First-principles data

[r2SCAN+rVV10] amorphous HfO2 with 6.7 OH per nm², reaction HfCl4 → HfCl3* + Cl* at a full inhibitor layer of methanethiol (bound by MeSH + OH* → CH3S* + H2O; 3.3 per nm²), 1.19 nm² cell (remark: not checked against measurements; from a constrained structure, not a true saddle; one patch of a glass that a learned potential made; the constraint may raise the top): apparent barrier (transition state vs. separated reactants) = -0.80 eV, barrier height measured from the adsorbed state = 0.76 eV, E_TS(inhibited) − E_TS(uninhibited), each at its best site = 1.47 eV